Task: estimate the HSE06 on r²SCAN geometries result for an In atom (neighbours O at 2.08, 2.08, 2.10 and 2.36 Å; H at 1.96 and 2.10 Å; nearest metal Zn at 2.96 Å; 1.91 Å from the defect) at an O vacancy holding two H (charge +1; as two H on metals; the missing O was bonded to 1 In and 3 Zn; nearest metals Zn at 1.7 Å, In at 1.9 Å, Zn at 2.2 Å, Zn at 2.7 Å and In at 3.2 Å) in amorphous oxide of In and Zn in the atomic ratio 1:2 (remark: a learned potential made the glass; this method's Ga and In couplings were 30 to 70% too small in two measured radicals; the isotropic part lacks core polarization; this form is never the stable one in HSE06).
Answer: isotropic ¹¹⁵In hyperfine coupling -278 MHz, principal ¹¹⁵In hyperfine value (smallest in size) -256 MHz, principal ¹¹⁵In hyperfine value (middle in size) -284 MHz and principal ¹¹⁵In hyperfine value (largest in size) -293 MHz

Q: What does DFT (r2SCAN) give for an In atom (neighbours O at 2.06, 2.17, 2.18, 2.27, 2.30 and 2.45 Å; nearest metal Zn at 2.99 Å; 5.89 Å from the defect) at an O vacancy (charge +1; the missing O was bonded to 2 In and 1 Ga; nearest metals In at 2.3 Å, In at 2.4 Å, Ga at 2.9 Å, In at 3.0 Å and Zn at 3.4 Å) in amorphous InGaZnO_x (In/Ga/Zn molar ratio 2/3/1) (remark: not checked against measurements; a learned potential made the glass; it may ionize in a larger cell; this method's Ga and In couplings were 30 to 70% too small in two measured radicals; the isotropic part lacks core polarization; this form is never the stable one in HSE06)?
A: The isotropic ¹¹⁵In hyperfine coupling is 170 MHz, the principal ¹¹⁵In hyperfine value (smallest in size) is 169 MHz, the principal ¹¹⁵In hyperfine value (middle in size) is 169 MHz and the principal ¹¹⁵In hyperfine value (largest in size) is 172 MHz.

Q: What does LAK on r²SCAN geometries give for an In atom (neighbours O at 2.05, 2.10, 2.13, 2.18 and 2.18 Å; nearest metal Zn at 3.05 Å; 4.47 Å from the defect) at an O vacancy (charge +1; the missing O was bonded to 1 In and 2 Ga; nearest metals In at 1.4 Å, Ga at 1.8 Å, Ga at 3.2 Å, Ga at 3.3 Å and Ga at 3.4 Å) in amorphous InGaZnO_x (In/Ga/Zn molar ratio 1/4/1) (remark: not checked against measurements; a learned potential made the glass; the isotropic part lacks core polarization; this form is never the stable one in HSE06)?
A: The isotropic ¹¹⁵In hyperfine coupling is 31.2 MHz, the principal ¹¹⁵In hyperfine value (smallest in size) is 28.5 MHz, the principal ¹¹⁵In hyperfine value (middle in size) is 28.9 MHz and the principal ¹¹⁵In hyperfine value (largest in size) is 36.1 MHz.

Task: estimate the DFT (r2SCAN) result for an In atom (neighbours O at 2.06, 2.07, 2.13, 2.14 and 2.24 Å; nearest metal In at 3.18 Å; 4.23 Å from the defect) at an O vacancy (charge +1; the missing O was bonded to 2 In and 1 Zn; nearest metals In at 1.5 Å, In at 2.5 Å, Zn at 2.7 Å, Ga at 3.2 Å and In at 3.5 Å) in amorphous InGaZnO_x (In/Ga/Zn molar ratio 3/1/1) (remark: not checked against measurements; a learned potential made the glass; this method's Ga and In couplings were 30 to 70% too small in two measured radicals; the isotropic part lacks core polarization; this form is never the stable one in HSE06).
Answer: isotropic ¹¹⁵In hyperfine coupling 36.2 MHz, principal ¹¹⁵In hyperfine value (smallest in size) 35.7 MHz, principal ¹¹⁵In hyperfine value (middle in size) 35.9 MHz and principal ¹¹⁵In hyperfine value (largest in size) 36.9 MHz

Task: estimate the LAK on r²SCAN geometries result for an In atom (neighbours O at 2.12, 2.12, 2.15, 2.16 and 2.23 Å; nearest metal Zn at 3.19 Å; 3.91 Å from the defect) at an O vacancy holding one H (charge 0; as H on metal; the missing O was bonded to 1 In and 2 Zn; nearest metals Zn at 1.8 Å, In at 1.9 Å, Zn at 2.1 Å, Zn at 2.5 Å and Zn at 3.2 Å) in InGaZnO4 in a low-density amorphous state at 5.24 g/cm³ (remark: not checked against measurements; a learned potential made the glass; the isotropic part lacks core polarization; this form is never the stable one in HSE06).
Answer: isotropic ¹¹⁵In hyperfine coupling 56.4 MHz, principal ¹¹⁵In hyperfine value (smallest in size) 54.4 MHz, principal ¹¹⁵In hyperfine value (middle in size) 54.6 MHz and principal ¹¹⁵In hyperfine value (largest in size) 60.1 MHz

Task: estimate the LAK on r²SCAN geometries result for an In atom (neighbours O at 2.08, 2.08, 2.09, 2.10 and 2.26 Å; nearest metal Ga at 3.29 Å; 6.06 Å from the defect) at an O vacancy holding one H (charge 0; as H on metal; the missing O was bonded to 2 In and 1 Ga; nearest metals Ga at 1.8 Å, In at 2.3 Å, In at 2.6 Å, In at 3.7 Å and In at 3.7 Å) in amorphous oxide of In and Ga in the atomic ratio 1:1 (remark: not checked against measurements; a learned potential made the glass; it may ionize in a larger cell; the isotropic part lacks core polarization; this form is never the stable one in HSE06).
Answer: isotropic ¹¹⁵In hyperfine coupling 89.0 MHz, principal ¹¹⁵In hyperfine value (smallest in size) 87.0 MHz, principal ¹¹⁵In hyperfine value (middle in size) 87.0 MHz and principal ¹¹⁵In hyperfine value (largest in size) 92.0 MHz

Q: What does HSE06 on r²SCAN geometries give for an In atom (neighbours O at 2.01, 2.19, 2.19, 2.20 and 2.47 Å; H at 1.95 Å; nearest metal Zn at 2.96 Å; 1.95 Å from the defect) at an O vacancy holding two H (charge +1; as two H on metals; the missing O was bonded to 4 In and 1 Zn; nearest metals Zn at 1.9 Å, In at 2.4 Å, In at 2.6 Å, In at 2.8 Å and In at 2.8 Å) in amorphous In-Zn oxide (In:Zn = 5:1) (remark: a learned potential made the glass; the structure isn't a minimum in HSE06; this method's Ga and In couplings were 30 to 70% too small in two measured radicals; the isotropic part lacks core polarization; this form is never the stable one in HSE06)?
A: The isotropic ¹¹⁵In hyperfine coupling is 266 MHz, the principal ¹¹⁵In hyperfine value (smallest in size) is 240 MHz, the principal ¹¹⁵In hyperfine value (middle in size) is 242 MHz and the principal ¹¹⁵In hyperfine value (largest in size) is 316 MHz.

Q: What does LAK on r²SCAN geometries give for an In atom (neighbours O at 2.03, 2.05, 2.09 and 2.17 Å; nearest metal Zn at 3.01 Å; 3.83 Å from the defect) at an O vacancy (charge +1; the missing O was bonded to 1 In, 1 Ga and 1 Zn; nearest metals In at 2.1 Å, Ga at 2.2 Å, Zn at 2.4 Å, Zn at 3.2 Å and Ga at 3.2 Å) in amorphous InGaZnO_x (In/Ga/Zn molar ratio 1/3/6) (remark: not checked against measurements; a learned potential made the glass; it may ionize in a larger cell; the isotropic part lacks core polarization; this form is never the stable one in HSE06)?
A: The isotropic ¹¹⁵In hyperfine coupling is 172 MHz, the principal ¹¹⁵In hyperfine value (smallest in size) is 170 MHz, the principal ¹¹⁵In hyperfine value (middle in size) is 170 MHz and the principal ¹¹⁵In hyperfine value (largest in size) is 176 MHz.